First-principles data

amorphous In-Ga-Zn-O (In:Ga:Zn = 5:1:6), In atom (neighbours O at 2.08, 2.11, 2.14, 2.17 and 2.20 Å; nearest metal Zn at 3.06 Å; 4.86 Å from the defect) at an O vacancy with one H 2.7 Å away (charge 0; as H on metal; the missing O was bonded to 2 In and 2 Zn; the metals nearest to the vacant site are In at 2.0 Å, Zn at 2.0 Å, In at 2.2 Å, Zn at 2.7 Å and Ga at 3.6 Å) by LAK on r2SCAN geometries (remark: a learned potential made the glass; this form is never the stable one in HSE06) -> s-like net spin within the atom's PAW radius 0.001 electrons, p-orbital spin population in the atom's PAW sphere 0.001 electrons, d-orbital spin population in the atom's PAW sphere 0.000 electrons